crystal, space group, theory, result, experimental value
TON-type SiO2 with 3 CF2 bridges, -, our DFT code (PBE-D3), refractive index 1.484; static permittivity 3.79; density 2.10 g/cm³, -
surface of HO–Si–Si(O)–SH dimers at a strain of +0.5%, -, "VASP (PBE, initial state)", O 1s shift -0.19 eV; Si 2p shift of the right atom 0.50 eV, -
Y2SiI, P-3m1, r2SCAN, formation energy -0.96 eV/atom, -
Cs2PaF7, C2/c, r2SCAN, formation energy -3.77 eV/atom, -
CsMnO4, F-43m, r2SCAN+U, density 3.37 g/cm³; energy above competing phases 94 meV/atom, "CsMnO4 (orthorhombic, Pnma): density 3.597 g/cm³"
inverse perovskite lithium barium hydride, -, a calculation of Eu²⁺'s light (r2SCAN+U ΔSCF and a learned potential's force constants), width of Eu²⁺'s emission band at 300 K 341 meV, -
Ca2(PO4)I, P21/c, evGW0, calculated band gap 7.00 eV, -
"HfO2: polar orthorhombic HfO2 with 2 Si added, and 2 Hf and 1 O removed, in charge state +2, structure 4fed08", -, our DFT code (PBEsol), energy from the start -0.18 eV, -